Calculated properties

fcc strontium, substitutional La atom (La_Sr), 12.5% La / DFT-PBEsol (remark: doubtful) / total spin moment per cell: 1.083 Bohr magnetons
Bi2Sb2S3Te3 (Cm, monoclinic), Sn replacing Bi (Sn_Bi) (next to 6 S), 1 in 6 / PBE+D3(BJ) (remark: doubtful) / total spin moment per cell: 0.328 Bohr magnetons / maximum local spin moment: 0.056 Bohr magnetons
greenockite (cadmium(II) sulfide), As replacing S (As_S), 1 in 24 / DFT-PBEsol (remark: doubtful) / total spin moment per cell: 0.483 Bohr magnetons / maximum local spin moment: 0.098 Bohr magnetons
WSeTe, neutral W vacancy (V_W) in a sheet, 36-atom cell / DFT-r2SCAN (remark: doubtful: the moment doesn't fit the electron count, so bands are partly filled on this k-mesh) / total spin moment per cell: 2.5 Bohr magnetons / maximum local spin moment: 0.193 Bohr magnetons
spinel ZnGa2O4 (Fd-3m), neutral Zn vacancy, 28-atom cell / DFT-PBE / total spin moment per cell: 2 Bohr magnetons / maximum local spin moment: 0.484 Bohr magnetons
bismuthyl bromide, Zn replacing Bi (Zn_Bi) in a sheet, 1 in 8 / DFT-PBEsol (remark: doubtful: the moment doesn't fit the electron count, so bands are partly filled on this k-mesh) / total spin moment per cell: 0.783 Bohr magnetons / maximum local spin moment: 0.063 Bohr magnetons
hafnium titanium vanadium oxide (HfTiV2O8) (Cmm2, orthorhombic), neutral vanadium vacancy (Vac_V) (site 2 of 2), 24-atom cell / DFT-PBEsol (remark: doubtful) / total spin moment per cell: 0.985 Bohr magnetons
SnSi3CGe3 (Cm, monoclinic), Nb replacing Sn (Nb_Sn), 1 in 4 / DFT-HSE06 (remark: doubtful: a missing or small moment may come from starting with too little spin, or none) / total spin moment per cell: 0.000 Bohr magnetons / maximum local spin moment: 0.001 Bohr magnetons
β-trisilicon tetranitride, C replacing N (C_N) (site 1 of 2), 1 in 16 / PBE+D3(BJ) / total spin moment per cell: 1 Bohr magnetons / maximum local spin moment: 0.697 Bohr magnetons
HfSn2S5Se (P3m1), neutral Hf interstitial, 36-atom cell / r2SCAN+D3(BJ) (remark: doubtful) / total spin moment per cell: 0.444 Bohr magnetons / maximum local spin moment: 0.058 Bohr magnetons
scheelite-type sodium rhenate(VII), N replacing O (N_O), 12.5% N / DFT-r2SCAN / total spin moment per cell: 1 Bohr magnetons / maximum local spin moment: 0.522 Bohr magnetons
hafnium zirconium sulfide (Hf2Zr3S10), P replacing S (P_S) (site 2 of 5) in a sheet, 1 in 20 / DFT-PBE (remark: doubtful) / total spin moment per cell: 0.324 Bohr magnetons / maximum local spin moment: 0.055 Bohr magnetons
In7PAs6 (R3, rhombohedral), Pb replacing In (Pb_In) (site 1 of 3), 1 in 14 / DFT-PBEsol (remark: doubtful) / total spin moment per cell: 0.236 Bohr magnetons / maximum local spin moment: 0.022 Bohr magnetons
indium aluminum nitride (InAl5N6) (P3m1, trigonal), C replacing N (C_N) (site 4 of 6), 16.7% C / DFT (LDA) (remark: doubtful) / total spin moment per cell: 0.210 Bohr magnetons / maximum local spin moment: 0.101 Bohr magnetons
Ba-Mg-Bi compound BaMg2Bi2 (P-3m1, trigonal), In replacing Mg (In_Mg), under +1.5% of biaxial strain in the (0001) plane, 16.7% In / PBEsol+D3(BJ) (remark: doubtful) / total spin moment per cell: 0.160 Bohr magnetons / maximum local spin moment: 0.024 Bohr magnetons
Cs2Rb2PCl (R-3m, rhombohedral), Se replacing Cl (Se_Cl), 1 in 4 / DFT-HSE06 / total spin moment per cell: 1 Bohr magnetons / maximum local spin moment: 0.136 Bohr magnetons
NbTaLiNaO6 (R3, rhombohedral), Ni replacing Li (Ni_Li), 1 in 4 / DFT-r2SCAN (remark: doubtful: the moment doesn't fit the electron count, so bands are partly filled on this k-mesh) / total spin moment per cell: 1.593 Bohr magnetons / maximum local spin moment: 1.519 Bohr magnetons
CdZn5O6 (P3m1), neutral Zn vacancy (site 3 of 5), 48-atom cell / vdW-DF-C09 (remark: doubtful: the moment doesn't fit the electron count, so bands are partly filled on this k-mesh) / total spin moment per cell: 1.729 Bohr magnetons / maximum local spin moment: 0.342 Bohr magnetons
BaThBr6 (Pmma), neutral Cu interstitial, 32-atom cell / rVV10 / total spin moment per cell: 1 Bohr magnetons / maximum local spin moment: 0.202 Bohr magnetons
MgBa2B6O12 (R-3, rhombohedral), K replacing Ba (K_Ba), 1 in 4 / DFT-PBE / total spin moment per cell: 0.996 Bohr magnetons / maximum local spin moment: 0.131 Bohr magnetons
hafnium trisulphide (P21/m, monoclinic), Sc replacing Hf (Sc_Hf), under +1.5% of biaxial strain in the (001) plane, 1 in 8 / PBE+D3(BJ) (remark: doubtful) / total spin moment per cell: 0.312 Bohr magnetons / maximum local spin moment: 0.025 Bohr magnetons
tungsten molybdenum sulfide (WMoS4) (P-6m2, hexagonal), neutral Mo vacancy (V_Mo), under +3% of biaxial strain in the (0001) plane, 24-atom cell / PBE+D3(BJ) (remark: doubtful: the moment doesn't fit the electron count, so bands are partly filled on this k-mesh) / total spin moment per cell: 1.796 Bohr magnetons / maximum local spin moment: 0.259 Bohr magnetons
Sn4S7Se (R3m, rhombohedral), As replacing S (As_S) (site 2 of 3), 7.14% As / DFT-r2SCAN (remark: doubtful) / total spin moment per cell: 0.333 Bohr magnetons / maximum local spin moment: 0.095 Bohr magnetons
lanthanum(III) oxide (P6/mmm, hexagonal), N replacing O (N_O), 1 in 18 / PW91 / total spin moment per cell: 1 Bohr magnetons / maximum local spin moment: 0.879 Bohr magnetons
SnSiO4 (P-421m), neutral Si vacancy, 24-atom cell / PBE+D3(BJ) / total spin moment per cell: 3.985 Bohr magnetons / maximum local spin moment: 0.610 Bohr magnetons
barium lanthanum niobium oxide (Ba2LaNbO6) (C2/m, monoclinic), neutral O vacancy (V_O) (4-fold site), 40-atom cell / HSE03 (remark: doubtful) / total spin moment per cell: 0.500 Bohr magnetons / maximum local spin moment: 0.054 Bohr magnetons
indium aluminum antimonide (InAl4Sb5) (Cm, monoclinic), S replacing Sb (S_Sb) (site 5 of 5), 1 in 15 / DFT-r2SCAN (remark: doubtful) / total spin moment per cell: 0.334 Bohr magnetons / maximum local spin moment: 0.077 Bohr magnetons
brucite H2MgO2 (P-3m1, trigonal), neutral Mg vacancy (V_Mg), 45-atom cell / DFT-r2SCAN / total spin moment per cell: 2 Bohr magnetons / maximum local spin moment: 0.221 Bohr magnetons
stannous oxide (Pmn21, orthorhombic), N replacing O (N_O), 1 in 16 / DFT (LDA) (remark: doubtful) / total spin moment per cell: 0.009 Bohr magnetons / maximum local spin moment: 0.001 Bohr magnetons
Ga3InSe3S (P3m1, trigonal), neutral Ga vacancy (V_Ga) (next to 1 Ga and 3 Se), 32-atom cell / PBEsol+D3 (remark: doubtful) / total spin moment per cell: 0.319 Bohr magnetons / maximum local spin moment: 0.041 Bohr magnetons
gallium aluminum nitride (GaAlN2) (C222, orthorhombic), neutral N interstitial (N_i), under -1.5% of biaxial strain in the (110) plane ({100} on the underlying cubic axes), 32-atom cell / PBE+D3 / total spin moment per cell: 1 Bohr magnetons / maximum local spin moment: 0.428 Bohr magnetons
rhombohedral lanthanum orthoferrite (R-3c, rhombohedral), neutral La vacancy (V_La), 30-atom cell / DFT (LDA) / total spin moment per cell: 1 Bohr magnetons / maximum local spin moment: 3.736 Bohr magnetons